Compound	Space group	Case	Theory	Remark	Result
Ag7Al2AuSb	Cm, no. 8	-	DFT-PBEsol	-	D(E) averaged from about 0.4 eV below to about 0.4 eV above EF 0.290 states/eV per atom
TaNbWMo	F-43m	-	r²SCAN+SOC	-	D(E) averaged from about 0.4 eV below to about 0.4 eV above EF 0.716 states/eV per atom
O4RuTa	P2/c, no. 13	-	DFT-PBEsol	-	D(E) averaged from about 0.4 eV below to about 0.4 eV above EF 0.461 states/eV per atom; spin polarisation near the Fermi level -47.35 %; maximum site-projected spin moment 0.666 Bohr magnetons
Ag3Au3In2	C2, no. 5	+3% (001) biaxial strain, out-of-plane dimension fixed	DFT-r2SCAN	doubtful	D(E) averaged from about 0.4 eV below to about 0.4 eV above EF 0.327 states/eV per atom; strain energy per atom 20.45 meV per atom
CoSe5Ta	Cmcm, no. 63	+0.75% [100] uniaxial strain	rev-vdW-DF2	-	D(E) averaged from about 0.4 eV below to about 0.4 eV above EF 0.688 states/eV per atom
FeHgLa2O6	R3, no. 146	R3 ordering, 43% unlike pairs	SOGGA11	doubtful	D(E) averaged from about 0.4 eV below to about 0.4 eV above EF 0.388 states/eV per atom; spin polarisation near the Fermi level -94.71 %; maximum site-projected spin moment 1.729 Bohr magnetons
PdPtSb4	Fd-3m, no. 227	-	DFT-PBEsol	-	D(E) averaged from about 0.4 eV below to about 0.4 eV above EF 0.338 states/eV per atom; relative energy E_rel (reference: P4/mmm ordering) 0.754 meV per atom
CaFeRaS6Sr	F-43m, no. 216	ferromagnetically ordered	DFT-r2SCAN	-	D(E) averaged from about 0.4 eV below to about 0.4 eV above EF 0.580 states/eV per atom; spin polarisation near the Fermi level -44.21 %; maximum site-projected spin moment 2.436 Bohr magnetons
Sb4MnSe8	R-3m	+2.4% biaxial strain in the (0001) plane	MS0	-	D(E) averaged from about 0.4 eV below to about 0.4 eV above EF 0.394 states/eV per atom; spin polarisation near the Fermi level 12.66 %; maximum site-projected spin moment 4.126 Bohr magnetons
PbPd6SnZn4	C2/m, no. 12	-	DFT-PBEsol	-	D(E) averaged from about 0.4 eV below to about 0.4 eV above EF 0.397 states/eV per atom
Cu4NiPt3Sc4Sn4	P-43m, no. 215	+3% (001) biaxial strain, out-of-plane dimension fixed	DFT-r2SCAN	-	D(E) averaged from about 0.4 eV below to about 0.4 eV above EF 0.356 states/eV per atom; direction-averaged in-plane stress σip (positive for tension) 6.885 GPa
VSiC2	P3m1	+1% uniaxial strain along [11-20], other dimensions held	HSE12s	-	D(E) averaged from about 0.4 eV below to about 0.4 eV above EF 0.220 states/eV per atom
In2Ni5	Cccm, no. 66	ε_biax = +1.5% in the (001) plane	r²SCAN+rVV10	-	D(E) averaged from about 0.4 eV below to about 0.4 eV above EF 0.966 states/eV per atom; strain energy per atom 4.777 meV per atom; direction-averaged in-plane stress σip (positive for tension) 3.870 GPa
Al6Co2IrRh2Ru	Pmm2, no. 25	Pmm2 ordering, 33% unlike pairs	DFT-r2SCAN	-	D(E) averaged from about 0.4 eV below to about 0.4 eV above EF 0.251 states/eV per atom
Al2Cu3Ta	P6_3/mmc, no. 194	-	HSE12+SOC	-	D(E) averaged from about 0.4 eV below to about 0.4 eV above EF 0.234 states/eV per atom
Ba5Zn6	P-6m2	-	DFT-PBEsol	-	D(E) averaged from about 0.4 eV below to about 0.4 eV above EF 0.841 states/eV per atom; Hill shear modulus 10.13 GPa; Hill Young's modulus EH 26.84 GPa; second-order elastic constant C11 37.23 GPa; second-order elastic constant C12 18.55 GPa; second-order elastic constant C13 19.40 GPa